{"compound": "free pair of neutral silver and lanthanum atoms", "system": "lowest state found, E(AB) − E(A) − E(B)", "method": "scalar-relativistic PBE0", "remark": "not checked against measurements", "interatomic potential energy U(r) at r = 0.8 Å [eV]": 707.1, "interatomic potential energy U(r) at r = 0.9 Å [eV]": 440.1, "interatomic potential energy U(r) at r = 1 Å [eV]": 272.4, "interatomic potential energy U(r) at r = 1.1 Å [eV]": 169.9, "interatomic potential energy U(r) at r = 1.2 Å [eV]": 107.6, "interatomic potential energy U(r) at r = 1.3 Å [eV]": 69.20}
{"compound": "an isolated pair of neutral B and O atoms", "system": "lowest electronic state found, head-on collision, by centre-of-mass energy", "method": "scalar-relativistic CCSD(T)", "remark": "not checked against measurements", "r_min at 1 eV [Å]": 0.888, "r_min at 3 eV [Å]": 0.865, "r_min at 10 eV [Å]": 0.806, "r_min at 30 eV [Å]": 0.704, "r_min at 100 eV [Å]": 0.540, "r_min at 300 eV [Å]": 0.3496}
{"compound": "polar orthorhombic (Pca21) ZrO2 with Ga on 3.12% of the cation sites and Ta on 3.12% of the cation sites", "system": "stress-free, one quasi-random Zr30GaTaO64 cell, uniform polarization reversal with oxygen crossing the cation planes, through Pbcm", "method": "r²SCAN", "remark": "not checked against measurements", "polarization switching barrier [meV per formula unit]": 140.7, "energy of the switched state relative to the initial state, with the dopant sites unchanged [meV per formula unit]": -1.1, "ferroelectric polarization Ps along c, half of the total reversal 2P_s [μC/cm2]": 71.1}
{"compound": "third transition state in the aqueous cleavage of the B-O bond of B(OH)2-OSi(OH)3 (a cluster model of borosilicate glass) by water", "system": "3 further explicit waters, in pure water, associative path; at this point: B-O breaks and H transfer", "method": "ωB97M-V/SMD//B3LYP-D4", "Wiberg bond order between the central B and the leaving O": 0.59, "IAO-derived charge of the boron center [e]": 0.90, "net atomic charge of the leaving O from IAO population analysis [e]": -0.83}
{"compound": "aqueous conversion of [WO2(C6H6O7)(OH)]⁻ (distorted octahedral, singlet, ligand bound by 1 alcohol O and 2 carboxyl O, protonated at carboxyl O ×2) to [WO(C6H5O7)(OH)2]⁻ (octahedral, singlet, ligand bound by 1 alcohol O and 2 carboxyl O, protonated at carboxyl O)", "system": "balanced by liquid water; ligand, in any protonation state: citrate", "method": "PBE0-D3(BJ)/SMD//B3LYP-D4 with no outer waters", "remark": "not checked against measurements", "standard Gibbs free energy change at 25 °C [kJ mol⁻¹]": -10.3}
{"compound": "SiHMe3 adsorbed on α-cristobalite SiO2(101) with 4.9 Si-CH3 per nm²", "system": "undissociated, 0.61 molecules/nm²", "method": "rev-vdW-DF2//r2SCAN+rVV10", "remark": "not checked against measurements", "adsorbate binding energy Eb (more negative = stronger binding) [eV]": -0.28}
{"compound": "gas-phase ligand-exchange reaction SiHCl3 + TiCl4 → SiCl4 + TiHCl3", "method": "transition-state theory with Eckart tunneling on r2SCAN-D4//ωB97X-D3(BJ)", "remark": "not checked against measurements", "log10 k_HPL at 100 °C (k in cm³/molecule/s)": -31.9, "log10 k_HPL at 200 °C (k in cm³/molecule/s)": -28.3, "log10 k_HPL at 300 °C (k in cm³/molecule/s)": -25.9, "log10 k_HPL at 400 °C (k in cm³/molecule/s)": -24.2}
{"compound": "S-covered Al(111) at a coverage of 3.6 S atoms/nm², starting from the clean surface", "system": "surface area of 0.83 nm² per cell", "method": "r2SCAN+rVV10", "number of broken back bonds per cell": 0.0}
{"compound": "amorphous In-Ga-Zn-O (In:Ga:Zn = 2:1:1)", "system": "O atom (bonded to 1 In, 1 Ga and 1 Zn; 3.27 Å from the defect) at interstitial H (charge +1; as a hydroxyl; nearest metals In at 2.6 Å, In at 2.7 Å, In at 2.7 Å, Zn at 2.8 Å and Ga at 3.2 Å)", "method": "r²SCAN", "remark": "not checked against measurements; a learned potential made the glass; without the cell's charged background, about 0.2 eV higher per unit of positive charge; with the core hole its sign may differ", "initial-state oxygen 1s core-electron binding energy minus its mean value in the film without defects [eV]": 0.15, "O 1s binding energy shift in the initial-state approximation, relative to the same atom without the defect [eV]": 0.09}
{"compound": "nitrogen-on-oxygen substitutional defect in amorphous indium-gallium-zinc oxide (In:Ga:Zn molar ratio of 10:1:1)", "system": "O site with Ga–O = 1.87 Å and In–O = 2.19, 2.31 Å before defect formation", "method": "r²SCAN", "remark": "a learned potential made the glass; not checked against measurements, and a related check on crystals missed; a single hole may be bound too weakly; one site in one model", "(+/0) CTL below the CBM [eV]": 0.80, "(+/0) CTL above the VBM [eV]": 0.23}
{"compound": "free pair of neutral oxygen and ruthenium atoms", "system": "head-on approach along the lowest potential curve found, at the stated c.m. energy", "method": "scalar-relativistic CCSD(T)", "remark": "not checked against measurements", "r_min at 1 eV [Å]": 1.297, "r_min at 3 eV [Å]": 1.254, "r_min at 10 eV [Å]": 1.156, "r_min at 30 eV [Å]": 1.012, "r_min at 100 eV [Å]": 0.819, "r_min at 300 eV [Å]": 0.641}
{"compound": "gas-phase reaction CH3F → CH3 + F", "method": "a collision-limit estimate on ωB97M(2)//PBE0-D3(BJ)", "remark": "not checked against measurements", "log10 of an upper bound on the high-pressure rate constant in s⁻¹ at 200 °C": -33.7, "log10 of an upper bound on the high-pressure rate constant in s⁻¹ at 300 °C": -24.8, "log10 of an upper bound on the high-pressure rate constant in s⁻¹ at 400 °C": -18.5}